An O atom (bonded to 1 In, 1 Ga and 1 Zn; 2.90 Å from the defect) at an O vacancy holding two H (charge +2; as one H on metal and a hydroxyl; the missing O was bonded to 3 In and 1 Ga; nearest metals Ga at 1.9 Å, In at 2.3 Å, In at 2.4 Å, In at 2.6 Å and In at 3.5 Å) in amorphous InGaZnO4 with a low mass density of 5.53 g cm⁻³ was studied in HSE06 on r²SCAN geometries (remark: such values missed their lab check; a learned potential made the glass; includes a lasting rearrangement of the glass), where its nuclear quadrupole coupling constant C_Q of ¹⁷O equals 5.79 MHz.